We ran HSE06@PBE on a sheet of MgZnCl4 [C2/m] (1 layer) and found that its calculated band gap is 6.06 eV.
We ran DFT (PBEsol) on Mg1 Ni1 O2(11-20) [R-3m, #166] (4.5 Å film) and found that its surface energy is 1.84 J/m2.
We ran PW91 on a Cu_Zn center in Pt1 Y1 Zn1 [I4mm, #107] (20% Cu) and found that its density of states within about 0.4 eV of the Fermi level is 0.387 states/eV per atom.
We ran DFT (PBEsol) on Co2 Fe2 Mn1(010) [Imm2, #44] (6.9 Å film) (remark: doubtful) and found that its density of states within about 0.2 eV of the Fermi level is 1.501 states/eV per atom, its spin polarisation near the Fermi level is -24.53 % and its largest spin moment on one atom is 2.777 μB.
We ran DFT (PBEsol) on a (10-10) thin film of C1 Ta2 (about 8 Å thick, with W for the outermost Ta) and found that its density of states within about 0.2 eV of the Fermi level is 0.624 states/eV per atom.
When layered hexagonal AlN(0001) (18.8 Å film) is calculated with HSE06@PBE, the calculated band gap is 4.25 eV. Experiment gives bulk AlN (wurtzite, P63mc) a band gap of 6.2 eV (300 K, direct).
We ran DFT (PBEsol) on a neutral V_Hf center (next to 4 C and 2 N) in C3 Hf4 N1 [Pm-3m, #221] (32-atom cell, from the pure elements) and found that its formation energy is 7.38 eV.
We ran r2SCAN meta-GGA on a nanosheet of Bi2 Ge1 Te4 [R-3m, #166] (2 layers) and found that its calculated band gap is 0.85 eV. Measurements on bulk Bi2 Ge1 Te4 (trigonal, R-3m) find a band gap of 0.19 eV.
When B2 NiMn(110) [Pm-3m, #221] (6.1 Å film) is calculated with DFT (PBEsol), the surface energy is 2.07 J/m2.
We ran rev-vdW-DF2 on a neutral Mo_W center in a sheet of Mo2 S6 W1 (36-atom cell) and found that its electron affinity is 4.30 eV.
We ran DFT (PBE) on O4 Ta1 V1 [Cmmm, #65] and found that its volume is 11.3 Å³/atom.
When CaF2-type CoSi2(111) (9.2 Å film) is calculated with RPBE (remark: doubtful: it includes the strain energy of another functional's geometry), the surface energy is 1.34 J/m2.